Fe1 Mn1 N2 [P-4m2]; DFT-r2SCAN; largest atomic moment: 3.21 μB; magnetisation: 0.27 T; size of the spin polarisation at Fermi level: 86 %
Cr1 Nb1 Pt5 [Amm2]; DFT-r2SCAN; largest atomic moment: 3.04 μB; magnetisation: 0.00 T; size of the spin polarisation at Fermi level: 2 %; lead of parallel spins over the best other order: -364 meV per magnetic atom
F2 Se1 W1 [Cmcm]; r2SCAN+U+rVV10; largest atomic moment: 1.42 μB; magnetisation: 0.00 T; lead of parallel spins over the best other order: -60 meV per magnetic atom
Fe1 Ga1 O6 Sc2 [Pna2_1]; r2SCAN+U; largest atomic moment: 3.92 μB; magnetisation: 0.00 T; lead of parallel spins over the best other order: -2.1 meV per magnetic atom